First-principles data

Ru5Ir4 in I4/mmm by DFT-r2SCAN => elongation of the equilibrium shape 1.03, flatness of the equilibrium shape 1, mean surface energy of the equilibrium shape 2.81 J/m², formation energy of a 5 nm particle 0.305 eV per atom, sphericity of the equilibrium shape 0.92
Nb2Ba2TeO10 in Pbca by r²SCAN+rVV10 => elongation of the equilibrium shape 1.04, flatness of the equilibrium shape 1.517, share of the equilibrium shape on its main form of face 21 %, mean surface energy of the equilibrium shape 1.05 J/m², formation energy of a 5 nm particle -2.613 eV per atom, sphericity of the equilibrium shape 0.93
Si2Se in Cmcm by r²SCAN+D4 => elongation of the equilibrium shape 1.22, flatness of the equilibrium shape 5.98, share of the equilibrium shape on its main form of face 78 %, mean surface energy of the equilibrium shape 0.29 J/m², formation energy of a 5 nm particle -0.109 eV per atom, sphericity of the equilibrium shape 0.54
CrNaSe2 in R-3m by r²SCAN+rVV10 => elongation of the equilibrium shape 1, flatness of the equilibrium shape 1.03, share of the equilibrium shape on its main form of face 82 %, mean surface energy of the equilibrium shape 0.61 J/m², formation energy of a 5 nm particle -0.994 eV per atom, sphericity of the equilibrium shape 0.845
rhombohedral Al4C3 by r²SCAN+rVV10 => elongation of the equilibrium shape 1, flatness of the equilibrium shape 1.19, share of the equilibrium shape on its main form of face 59 %, mean surface energy of the equilibrium shape 1.676 J/m², formation energy of a 5 nm particle -0.055 eV per atom, sphericity of the equilibrium shape 0.85
ThBaTe4 in C2/m by r²SCAN+rVV10 => elongation of the equilibrium shape 1.42, flatness of the equilibrium shape 1.087, share of the equilibrium shape on its main form of face 25 %, mean surface energy of the equilibrium shape 0.49 J/m², formation energy of a 5 nm particle -1.336 eV per atom, sphericity of the equilibrium shape 0.91
HfZr3C2 in P-3m1 by DFT-r2SCAN => elongation of the equilibrium shape 1, flatness of the equilibrium shape 1.37, share of the equilibrium shape on its main form of face 54 %, mean surface energy of the equilibrium shape 1.759 J/m², formation energy of a 5 nm particle -0.443 eV per atom, sphericity of the equilibrium shape 0.88
ZrTaSi in Pnma by DFT-r2SCAN => elongation of the equilibrium shape 1.02, flatness of the equilibrium shape 1.05, share of the equilibrium shape on its main form of face 25 %, mean surface energy of the equilibrium shape 2.40 J/m², formation energy of a 5 nm particle -0.445 eV per atom, sphericity of the equilibrium shape 0.96
KV3O7 in C2/m by DFT-r2SCAN => elongation of the equilibrium shape 1.04, flatness of the equilibrium shape 1.67, share of the equilibrium shape on its main form of face 33 %, mean surface energy of the equilibrium shape 0.543 J/m², formation energy of a 5 nm particle -2.542 eV per atom, sphericity of the equilibrium shape 0.87
Ga2ZnLi6 in R-3m by DFT-r2SCAN => elongation of the equilibrium shape 1, flatness of the equilibrium shape 1.11, share of the equilibrium shape on its main form of face 42 %, mean surface energy of the equilibrium shape 0.706 J/m², formation energy of a 5 nm particle -0.157 eV per atom, sphericity of the equilibrium shape 0.96
Sn2SrP2 in R-3m by DFT-r2SCAN => elongation of the equilibrium shape 1, flatness of the equilibrium shape 2, share of the equilibrium shape on its main form of face 50 %, mean surface energy of the equilibrium shape 0.27 J/m², formation energy of a 5 nm particle -0.531 eV per atom, sphericity of the equilibrium shape 0.78
Y3C2 in P-3m1 by r²SCAN+rVV10 => elongation of the equilibrium shape 1, flatness of the equilibrium shape 1.986, mean surface energy of the equilibrium shape 1.03 J/m², formation energy of a 5 nm particle -0.241 eV per atom
Al5Zn12Ca2 in R-3m by DFT-r2SCAN => elongation of the equilibrium shape 1.07, flatness of the equilibrium shape 1, share of the equilibrium shape on its main form of face 33 %, mean surface energy of the equilibrium shape 0.916 J/m², formation energy of a 5 nm particle -0.068 eV per atom, sphericity of the equilibrium shape 0.96
Mo2P3 in C2/m by DFT-r2SCAN => elongation of the equilibrium shape 1.09, flatness of the equilibrium shape 1.216, share of the equilibrium shape on its main form of face 33 %, mean surface energy of the equilibrium shape 1.40 J/m², formation energy of a 5 nm particle -0.356 eV per atom, sphericity of the equilibrium shape 0.90
scheelite WSrO4 by r²SCAN+U => elongation of the equilibrium shape 1, flatness of the equilibrium shape 1.175, share of the equilibrium shape on its main form of face 38 %, mean surface energy of the equilibrium shape 0.64 J/m², formation energy of a 5 nm particle -2.753 eV per atom, sphericity of the equilibrium shape 0.94
Nb4SiB in P4/mcc by DFT-r2SCAN => elongation of the equilibrium shape 1, flatness of the equilibrium shape 1.06, share of the equilibrium shape on its main form of face 28 %, mean surface energy of the equilibrium shape 2.819 J/m², formation energy of a 5 nm particle -0.284 eV per atom, sphericity of the equilibrium shape 0.98
LaRa3O4 in C2/m by DFT-r2SCAN => elongation of the equilibrium shape 1.4, flatness of the equilibrium shape 1.241, share of the equilibrium shape on its main form of face 47 %, formation energy of a 5 nm particle -2.637 eV per atom
Ti2ScN2 in Immm by DFT-r2SCAN => elongation of the equilibrium shape 1.16, flatness of the equilibrium shape 1.01, share of the equilibrium shape on its main form of face 62 %, mean surface energy of the equilibrium shape 1.72 J/m², formation energy of a 5 nm particle -1.506 eV per atom, sphericity of the equilibrium shape 0.83
Y2SiS in I41/amd by DFT-r2SCAN => elongation of the equilibrium shape 1, flatness of the equilibrium shape 1.01, mean surface energy of the equilibrium shape 0.80 J/m², formation energy of a 5 nm particle -1.446 eV per atom, sphericity of the equilibrium shape 0.81, share of the equilibrium shape on {001} 33.1 %
BiCdRb in P4/nmm by r²SCAN+rVV10 => elongation of the equilibrium shape 1, flatness of the equilibrium shape 2.103, share of the equilibrium shape on its main form of face 48 %, mean surface energy of the equilibrium shape 0.30 J/m², formation energy of a 5 nm particle -0.326 eV per atom, sphericity of the equilibrium shape 0.83
MoCa2N3 in C2/c by DFT-r2SCAN => elongation of the equilibrium shape 1.02, flatness of the equilibrium shape 1.41, share of the equilibrium shape on its main form of face 21 %, mean surface energy of the equilibrium shape 0.874 J/m², formation energy of a 5 nm particle -0.959 eV per atom, sphericity of the equilibrium shape 0.90
Zr3O in R32 by DFT-r2SCAN => elongation of the equilibrium shape 1.05, flatness of the equilibrium shape 1, mean surface energy of the equilibrium shape 1.86 J/m², formation energy of a 5 nm particle -1.256 eV per atom, sphericity of the equilibrium shape 0.95
Bi3Ca2Sr3 in P63/mcm by r²SCAN+rVV10 => elongation of the equilibrium shape 1, flatness of the equilibrium shape 1.11, share of the equilibrium shape on its main form of face 34 %, mean surface energy of the equilibrium shape 0.685 J/m², formation energy of a 5 nm particle -0.875 eV per atom, sphericity of the equilibrium shape 0.96
Pd2NbTe3 in P21/m by r²SCAN+rVV10 => elongation of the equilibrium shape 1.17, flatness of the equilibrium shape 2.79, share of the equilibrium shape on its main form of face 51 %, mean surface energy of the equilibrium shape 0.41 J/m², formation energy of a 5 nm particle -0.369 eV per atom, sphericity of the equilibrium shape 0.74